crystal  space group  system  method  ionization energy [eV]
BeZnSTe  Cm, #8  (010) facet, 9.7 Å thick film  HSE06@PBE  6.15